Calculated properties

r2SCAN run on Cu8SiGe3S12 in P1 finished: formation energy per atom = -0.4 eV/atom
r2SCAN run on In4Al3P6As in R3m finished: formation energy per atom = -0.5 eV/atom
PBEsol run on Sc2Se2Te in Immm finished: formation energy per atom = -1.5 eV/atom
HSE06 run on Mg2HgZnSeTe3 in Amm2 finished: formation energy per atom = -0.8 eV/atom
WC run on Ag3BiSe4 in Pc (remark: doubtful: it includes the strain energy of another functional's geometry) finished: formation energy per atom = 0.1 eV/atom
optB88-vdW run on Cu5AgSe in P4/mmm (remark: doubtful: it includes the strain energy of another functional's geometry) finished: formation energy per atom = 0.1 eV/atom
SCAN run on Pb3SnTe3S in Cm (remark: doubtful: it includes the strain energy of another functional's geometry) finished: formation energy per atom = -0.4 eV/atom
MACE-MPA-0 (machine-learned potential) run on PbZnSSe in P63mc finished: formation energy per atom = -0.5 eV/atom
RPA@r2SCAN run on NbNi5 in C2/m finished: formation energy per atom = -0.1 eV/atom
optB88-vdW run on Ca2Al2Te5 in P-3m1 (remark: doubtful: it includes the strain energy of another functional's geometry) finished: formation energy per atom = -1.0 eV/atom
RPA@r2SCAN run on HfZrAg in P4/nmm finished: formation energy per atom = -0.1 eV/atom
MACE-MPA-0 (machine-learned potential) run on Mg2MnPN4 in Fmm2 finished: formation energy per atom = -0.7 eV/atom